First-principles data

the first transition structure for solution-phase (water) scission of the Si–N linkage of Si(OH)3–NHSi(OH)3, a silicon nitride cluster model, by HF2⁻ with NH4⁺ (3 further explicit waters, etchant at 1 mol/L, its parts already together, associative path; at this point: Si-F forms) was studied in B3LYP-D4/C-PCM, where its Si-N distance (bond to the leaving group) equals 1.723 Å, its magnitude of the imaginary frequency equals 164 cm-1, its Si-F distance (forming bond) equals 2.239 Å and its angle between the forming bond and the bond to the leaving group equals 83 degrees.

Within B3LYP-D4/C-PCM, the first intermediate in the aqueous cleavage of the Si-N bond of Si(NH2)(OH)2-NH2 (a cluster model of silicon nitride) by HO2⁻ (keeping its O-O bond) (3 further explicit waters, etchant at 1 mol/L, associative path; at this point: adduct) is found to have a Si-N distance (bond to the leaving group) of 1.762 Å.

Within B3LYP-D4/C-PCM, the second intermediate in the aqueous cleavage of the Si-N bond of Si(NH2)2(OH)-N(SiH3)2 (a cluster model of silicon nitride) by F⁻ with NH4⁺ (3 further explicit waters, etchant at 1 mol/L, its parts already together, associative path; at this point: adduct) is found to have a Si-N distance (bond to the leaving group) of 1.750 Å, a Si-F distance (new bond) of 1.653 Å and an angle between the new bond and the bond to the leaving group of 112 degrees.

Within B3LYP-D4/C-PCM, the second transition state in the aqueous cleavage of the Si-N bond of Si(NHSiH3)(NH2)2-NH2 (a cluster model of silicon nitride) by HO2⁻ (keeping its O-O bond) (3 further explicit waters, etchant at 1 mol/L, associative path; at this point: H transfer) is found to have a Si-N distance (bond to the leaving group) of 1.900 Å and a magnitude of the imaginary frequency of 1051 cm-1.

Within B3LYP-D4/C-PCM, the third intermediate in the aqueous cleavage of the Si-N bond of Si(NH2)2(OH)-NH2 (a cluster model of silicon nitride) by F⁻ (3 further explicit waters, etchant at 1 mol/L, associative path; at this point: adduct) is found to have a Si-N distance (bond to the leaving group) of 1.754 Å, a Si-F distance (new bond) of 1.722 Å and an angle between the new bond and the bond to the leaving group of 91 degrees.

Within B3LYP-D4/C-PCM, the third TS of aqueous Si–N bond scission by H$_3$PO$_4$ in SiF$_3$-N(SiH$_3$)$_2$ (a molecular model of silicon nitride) (1 further explicit water, etchant at 1 mol/L, associative path; at this point: Si-N breaks) is found to have a Si-N distance (bond to the leaving group) of 2.499 Å and a magnitude of the imaginary frequency of 135 cm-1.

Within B3LYP-D4/C-PCM, the first transition state in the aqueous cleavage of the Si-N bond of SiF3-N(SiH3)2 (a cluster model of silicon nitride) by HF (4 further explicit waters, etchant at 1 mol/L, associative path; at this point: Si-F forms and H transfer) is found to have a Si-N distance (bond to the leaving group) of 1.684 Å, a magnitude of the imaginary frequency of 108 cm-1, a Si-F distance (forming bond) of 2.532 Å and an angle between the forming bond and the bond to the leaving group of 80 degrees.

the first transition state in the aqueous cleavage of the Si-N bond of Si(OH)2F-NHSiH3 (a cluster model of silicon nitride) by H2F3⁻ (3 further explicit waters, etchant at 1 mol/L, associative path; at this point: Si-F forms and H transfer) was studied in B3LYP-D4/C-PCM, where its Si-N distance (bond to the leaving group) equals 1.756 Å, its magnitude of the imaginary frequency equals 158 cm-1, its Si-F distance (forming bond) equals 2.291 Å and its angle between the forming bond and the bond to the leaving group equals 81 degrees.

Within B3LYP-D4/C-PCM, the second transition state in the aqueous cleavage of the Si-N bond of Si(OH)2F-NHSiH3 (a cluster model of silicon nitride) by HO2⁻ (keeping its O-O bond) (3 further explicit waters, etchant at 1 mol/L, associative path; at this point: H transfer) is found to have a Si-N distance (bond to the leaving group) of 1.881 Å and a magnitude of the imaginary frequency of 964 cm-1.

Within B3LYP-D4/C-PCM, the second transition state in the aqueous cleavage of the Si-N bond of Si(NH2)2(OH)-NHSiH3 (a cluster model of silicon nitride) by HF (4 further explicit waters, etchant at 1 mol/L, associative path; at this point: H transfer) is found to have a Si-N distance (bond to the leaving group) of 1.888 Å and a magnitude of the imaginary frequency of 918 cm-1.

the fourth transition state in the aqueous cleavage of the Si-N bond of SiF3-NHSi(NH2)3 (a cluster model of silicon nitride) by water (3 further explicit waters, in pure water, associative path; at this point: Si-N breaks and H transfer) was studied in B3LYP-D4/C-PCM, where its Si-N distance (bond to the leaving group) equals 2.069 Å and its magnitude of the imaginary frequency equals 868 cm-1.

the first transition state in aqueous cleavage of the Si-N bond of Si(NH$_2$)(OH)$_2$-NHSiH$_3$ (cluster model of silicon nitride) by HF with H$_3$PO$_4$ (3 further explicit waters, etchant at 1 mol/L, its parts already together, associative path; at this point: Si-O forms) was studied in B3LYP-D4/C-PCM, where its Si-N distance (bond to the leaving group) equals 1.703 Å, its magnitude of the imaginary frequency equals 64 cm-1, its Si-O distance (forming bond) equals 2.791 Å and its angle between the forming bond and the bond to the leaving group equals 82 degrees.

the third transition state in the aqueous cleavage of the Si-N bond of Si(NH2)(OH)2-NH2 (a cluster model of silicon nitride) by water (helped by NH3) (3 further explicit waters, etchant at 1 mol/L, associative path; at this point: Si-N breaks) was studied in B3LYP-D4/C-PCM, where its Si-N distance (bond to the leaving group) equals 2.725 Å and its magnitude of the imaginary frequency equals 114 cm-1.

the second intermediate species in Si–N bond rupture through attack of HF$_2$⁻ on SiF$_3$-NHSiH$_3$ (a molecular model of silicon nitride) in aqueous medium (1 further explicit water, etchant at 1 mol/L, associative path; at this point: adduct) was studied in B3LYP-D4/C-PCM, where its Si-N distance (bond to the leaving group) equals 2.000 Å, its Si-O distance (new bond) equals 1.770 Å and its angle between the new bond and the bond to the leaving group equals 89 degrees.

Within ωB97X-D3(BJ), the vapor-phase exchange reaction of RhCl3 with SiH3N(CH3)2 yielding Rh(N(CH3)2)Cl2 and SiH3Cl is found to have a Si-N distance (reacting bond in the second reactant) of 1.72 Å, a Si-N Mayer bond order (reacting bond in the second reactant) of 1.11 and a Hirshfeld charge on the Si in the second reactant of 0.34 e.

Within B3LYP-D4/C-PCM, TS1 of aqueous Si-N scission by H$_2$F$_3$⁻ (silicon nitride modeled as the cluster Si(NH$_2$)(OH)$_2$-NHSiH$_3$) (3 further explicit waters, etchant at 1 mol/L, associative path; at this point: Si-F forms) is found to have a Si-N distance (bond to the leaving group) of 1.696 Å, a magnitude of the imaginary frequency of 134 cm-1, a Si-F distance (forming bond) of 2.361 Å and an angle between the forming bond and the bond to the leaving group of 78 degrees.